Calculated properties

Formula  Space group  System  Functional  Remark  Result
AgAl4InSe8 (silver aluminum indium selenide)  P-42m, no. 111  -  r2SCAN  -  density 4.447 g/cm³; mean distance to the nearest neighbour 2.432 Å; lattice constant a 5.490 Å; lattice constant c 11.93 Å; mean distance from In to its 4 nearest neighbours 2.602 Å; mean distance from Al to its 4 nearest neighbours 2.416 Å
BaAgF6  R-3m  (11-20) surface, 7.5 Å film  v2-sregTM  -  density of states within about 0.2 eV of the Fermi level 0.293 states/eV per atom
Pb7Ge5O16  Pm, no. 6  -  HSE06  -  calculated band gap 1.05 eV
δ-PtBi2  -  (010) facet, thickness t = 10.2 Å  vdW-DF-cx  doubtful: it includes the strain energy of another functional's geometry  surface energy 0.94 J/m²
SrCrF5  C2/c  O substituting for F (site 3 of 3), 1 in 20  PBEsol  -  substitution energy 2.17 eV
Ta-Ni-Al compound TaNi2Al  Fm-3m, no. 225  (110) facet, thickness t = 12.6 Å  r2SCAN  -  mean distance to the nearest neighbour 2.494 Å; distance between the film's outermost nuclei 10.56 Å; shortest distance between two atoms 2.447 Å
Ag3TeS3  P2_1/m, no. 11  -  BEEF-vdW  -  density of states within about 0.4 eV of the Fermi level 0.245 states/eV per atom
Pt2In3  -  (0001) film, about 11 Å thick, with Zn for the outermost In  HSE06  -  calculated band gap 0.00 eV
CsRbIn2O2 (cesium rubidium indium oxide)  Cm, no. 8  (010) facet, thickness t = 3.6 Å  PBEsol  doubtful: the cells may differ in a second way, such as a distortion that only some of them made, so their differences needn't come from the stated change  surface energy 0.24 J/m²
LiBaP  P63/mmc  neutral P vacancy, 24-atom cell, from the pure elements  r2SCAN  -  formation energy 4.35 eV
CrTe2I  C2/m, no. 12  nanosheet, 2-layer  rVV10  doubtful  hole mass (harmonic mean over directions) 0.927 m_e
Zr3Pd4Sb4  P1  neutral Zr interstitial, 33-atom cell  r2SCAN+SOC  -  density of states within about 0.4 eV of the Fermi level 0.416 states/eV per atom
ZrSn4S10 (zirconium tin sulfide)  -  chlorine-for-sulfur substitution (site 2 of 5) in a sheet, 1 of 20 replaced  PBEsol  doubtful: the cell isn't fully relaxed  calculated widest gap near the Fermi level 0.641 eV; calculated gap between filled and empty levels 0.000 eV
Pt-Au compound Pt3Au  P4/mmm, no. 123  (110) facet, thickness t = 7.9 Å  EAM (force field)  -  surface energy 1.22 J/m²
NaRhSe2 (sodium rhodium selenide)  R-3m, no. 166  neutral antisite rhodium on the sodium sublattice, 28-atom supercell, referenced to the pure elements  AM05  doubtful: it includes the strain energy of another functional's geometry  formation energy 3.56 eV
α-MoB2  P6/mmm  Al substituting for B, 1 in 16  SCAN  -  density of states within about 0.4 eV of the Fermi level 0.460 states/eV per atom
Cd4Zn4S7Te  Pm  neutral Cd vacancy (site 4 of 4), 32-atom cell  r2SCAN  -  mean outward shift of the defect site's first shell of neighbours -0.105 Å; largest shift of a host atom 0.214 Å
Nb4CoPt3Ge4 (niobium cobalt platinum germanide)  Pm, no. 6  -  r2SCAN  -  mean distance from Co to its 12 nearest neighbours 2.752 Å; mean distance from Pt to its 12 nearest neighbours 2.813 Å
Bi2Sb2Te3  R-3m  -  HISS  -  calculated gap between filled and empty levels 0.106 eV
NiCu6  P-1  -  EAM (force field)  -  volume 11.7 Å³ per atom
Ta2TiC3 (tantalum titanium carbide)  Pmmm, no. 47  neutral carbon vacancy (site 1 of 4), supercell size: 48 atoms  r2SCAN  -  mean outward shift of the defect site's first shell of neighbours 0.081 Å; largest shift of a host atom 0.090 Å
Mn-Fe-Pt compound MnFe8Pt3  P2/m, no. 10  lead-for-platinum substitution (next to 11 Fe and 1 Mn), 1 of 6 replaced  r2SCAN  not the ground state  density of states within about 0.4 eV of the Fermi level 0.589 states/eV per atom; spin polarisation near the Fermi level -55.35 %; net spin moment of the cell 56.38 μB; largest spin moment on one atom 3.893 μB
Cs4RbCuO2Se  P4/mmm  K substituting for Rb, 1 in 4  r2SCAN  -  substitution energy 0.02 eV
ZrAg3S4 (zirconium silver sulfide)  P-43m, no. 215  neutral antisite silver on the zirconium sublattice, supercell size: 32 atoms  r2SCAN  -  mean outward shift of the defect site's first shell of neighbours 0.037 Å; largest shift of a host atom 0.087 Å